First-principles data

| Formula | System | Functional | Remark | Distance between the projectile and the closest atom at time 149.2 fs [angstrom] | Distance between the projectile and the closest atom at time 179.2 fs [angstrom] | Distance between the projectile and the closest atom at time 215.2 fs [angstrom] | Distance between the projectile and the closest atom at time 251.2 fs [angstrom] | Distance between the projectile and the closest atom at time 323.2 fs [angstrom] | Distance between the projectile and the closest atom at time 359.2 fs [angstrom] |
|---|---|---|---|---|---|---|---|---|---|
| bare Pt(111) slab | one impact of a neutral 4 eV Xe atom, target at 0 K, bombarded at 45° to the normal, line of incidence 0.88 and 1.29 Å from two Pt atoms in the top surface plane, depth zero at the highest host atom, negative on the vacuum side | r²SCAN molecular dynamics | one trajectory, not a mean | 2.29 | 2.53 | 3.08 | 3.54 | 4.15 | 4.54 |